Formula; Symmetry; Case; Theory; Remark; Isotropic ⁹¹Zr hyperfine coupling a [MHz]
ordered Hf0.5Zr0.5O2; Pc; Si–vacancy complex (Si(Hf)–V(O)), polar orthorhombic phase, Hf and Zr in alternate (001) planes, charge +1, spin 1/2, on the O site with 2 Hf and 2 Zr at a mean 2.19 Å, about C1 symmetry, nucleus: Zr with 6 O at 2.06 to 2.27 Å, 3.4 Å from the atom with the most spin; DD-PBE0 on HSE06 geometries; "hardly checked against measurements for such a metal; this charge is never the stable one; much of the isotropic part may be the PAW potential's error; the isotropic part is numerically unsure by about 3 MHz; the orbital term is left out, and may be large; the isotropic part lacks core polarization"; -1.29
baddeleyite (zirconium oxide); -; La–vacancy complex (La(Zr)–V(O)), charge 0, spin 1/2, on the O site with 3 Zr at a mean 2.09 Å, about C1 symmetry, nucleus: Zr with 7 O at 2.04 to 2.29 Å, 3.46 Å from the atom with the most spin; r²SCAN on HSE06 geometries; "hardly checked against measurements for such a metal; much of the isotropic part may be the PAW potential's error; the isotropic part is numerically unsure by about 3 MHz; the orbital term is left out, and may be large; the isotropic part lacks core polarization; in a test radical the isotropic part was over 25% off the all-electron value"; -7.61
m-hafnium dioxide; -; Nb–Zr complex (Nb(Hf)–Zr(Hf)), charge -1, spin 1, about C1 symmetry, nucleus: Zr with 7 O at 1.99 to 2.28 Å, part of the defect, 3.92 Å from the atom with the most spin; PBEsol on HSE06 geometries; "hardly checked against measurements for such a metal; the isotropic part is numerically unsure by about 3 MHz; the isotropic part lacks core polarization"; 2.91
alpha-quartz silicon(IV) oxide; -; C–Zr complex (C(Si)–Zr(Si)), charge -1, spin 1/2, about C1 symmetry, nucleus: Zr with 5 O at 1.94 to 2.13 Å, part of the defect, 3.04 Å from the atom with the most spin; DD-PBE0 on HSE06 geometries; "a lower, rearranged state exists; the isotropic part is numerically unsure by about 3 MHz; the isotropic part lacks core polarization"; -30.4